First-principles data

Task: estimate the optB88-vdW//rev-vdW-DF2 result for MoCl4 on the (110) surface of molybdenum precovered with 10.7 CO species per nm² (1.12 nm² of surface per periodic cell) (remark: the same calculation in rev-vdW-DF2 missed its lab check on clean surfaces; it may split as it lands; a ligand has nearly left the adsorbed molecule; an adsorbed state may be short-lived; it binds differently on the clean surface).
Answer: ΔE_ads relative to the clean surface (positive = weaker adsorption) 4.46 eV